When a 2D form of W$_{2}$MoS$_{3}$Se$_{3}$ is calculated with HSEsol (remark: doubtful: it includes the strain energy of another functional's geometry), the E$_{mix}$ (reference: WSSe and MoSSe sheets of the same type) is -1.921 meV atom⁻¹.
When the point defect $\mathrm{V_{Si}}$ (q = 0) (site 4 of 5) in ordered Ge$_{0.5}$Si$_{2.5}$N$_{4}$ (Pm, monoclinic) (cell size N$_{atoms}$ = 28) is calculated with RPBE+D3, the cell spin magnetic moment is 4 Bohr magnetons and the maximum site-projected spin moment is 0.634 Bohr magnetons.
We ran GGA-PBE on spinel Ge$_{3}$N$_{4}$ and found that its calculated widest gap in the density of states around E$_{F}$ is 1.889 eV and its calculated energy of the lowest unoccupied state relative to the highest occupied state is 1.889 eV.
When the point defect $\mathrm{V_{Al}}$ (q = 0) in AlSc$_{2}$N$_{3}$ (P$\bar{3}$m1, trigonal) (48-site supercell, all Δμ = 0 relative to the elemental phases) is calculated with GGA-PBE, the defect formation energy is 7.72 eV.
We ran r2SCAN+rVV10 on a 2D form of Ga$_{5}$InTe$_{6}$ (Cm, monoclinic) (2L) and found that its valence band maximum below the vacuum level is 5.15 eV.
When In2AlAs3 (Imm2) is calculated with HSE06@PBE, the calculated band-gap energy is 1.07 eV.
We ran GGA-PBEsol on the point defect $\mathrm{Sn_{Te}}$ (q = 0) (next to 5 Pb and 1 Sn) in SnPb$_{4}$Te$_{5}$ (C2/m, monoclinic) (cell size N$_{atoms}$ = 30) and found that its average displacement of first-nearest-neighbor atoms away from the defect site is -0.110 Å and its maximum change in position of a host atom is 0.208 Å.
We ran GGA-PBE on the (001) surface of Ta2VC3 (Immm) (9.3 Å film) and found that its specific surface energy is 3.43 J/m2.
We ran LDA (VWN) on a (101) film of MoCo (about 8 Å thick ({111} on the underlying cubic axes), with Rh for the outermost Co) and found that its DOS within ~0.2 eV of E$_{F}$ is 1.100 states/eV per atom.
Measurements on Fe (α, Im-3m) find a vacancy formation energy of 1.61 eV. When the point defect $\mathrm{V_{Fe}}$ (q = 0) in Fe (I4/mmm, tetragonal) (32-site supercell, all Δμ = 0 relative to the elemental phases) is calculated with MEAM (force field), the defect formation energy is 1.92 eV.
When ordered Cd$_{0.8}$Zn$_{0.2}$Se (I$\bar{4}$m2, tetragonal) is calculated with GGA-PBEsol, the calculated widest gap in the density of states around E$_{F}$ is 0.550 eV and the calculated energy of the lowest unoccupied state relative to the highest occupied state is 0.550 eV.
When ordered Hg$_{0.5}$Zn$_{0.5}$S (R3m, rhombohedral) is calculated with HSE06@PBE, the calculated min. direct gap is 1.344 eV.
We ran PET-MAD-S 1.6 (machine-learned potential) on ordered CuS$_{0.5}$Se$_{0.5}$ (P3m1, trigonal) and found that its elastic tensor component C$_{44}$ is 14.23 GPa.
We ran r²SCAN on Al$_{3}$PAsSb (P3m1, trigonal) and found that its a is 4.081 Å and its c is 10.03 Å.
We ran GGA-PBEsol on the CoFeB$_{2}$(010) surface (Pmc2$_{1}$, orthorhombic) (3.9 Å thick film) and found that its E$_{vac}$ − E$_{F}$ is 4.72 eV.
When Cu2O (Pn-3m) is measured, the longitudinal speed of sound is 4.5 km/s (single crystal) and the Debye temperature is 188 K (cuprite, 298 K). When cuprite Cu$_{2}$O is calculated with optB88-vdW, the longitudinal wave speed c$_{L}$ in a polycrystal is 4.464 km/s, the transverse wave speed c$_{T}$ in a polycrystalline solid is 0.803 km/s and the Debye temperature Θ$_{D}$ from the average sound velocity is 115.4 K.